Compound; Symmetry; System; Method; Remark; Result
cadmium magnesium zinc selenide (CdMgZn2Se4); P-42m; +2.4% biaxial strain parallel to (110), zero out-of-plane strain; PBE+D3(BJ); -; orientationally averaged effective hole mass (harmonic average) 0.253 m0
ordered In0.2Al0.8N; R-3m; (0001)-plane biaxial strain: -1.5%; mBJ; doubtful; CBM effective mass 0.50 m0
indium aluminum gallium nitride (In2AlGaN4); Pm; -; vdW-DF-cx; doubtful: it includes the strain energy of another functional's geometry; ΔH_f -0.47 eV atom⁻¹
BiScSeTe2; R3m; -; PET-MAD-S 1.6+D3(BJ) (machine-learned potential); -; lowest zone-center optical phonon frequency (negative if imaginary) 37.26 1/cm